DFT results

## zinc-blende CdS (F-43m)
GGA-PBEsol results
remark: doubtful
εs: 10.0
lab value: CdS (hexagonal, P63mc): static permittivity 8.9 (single crystal)

## triclinic GaSeS (P1, No. 1)
GGA-PBEsol results
remark: doubtful
εs: 13.4

## MgAs2O6 (P-31m)
GGA-PBEsol results
εs: 10.4

## cubic Na₄Br₃Cl (Pm-3m, No. 221)
GGA-PBEsol results
εs: 7.1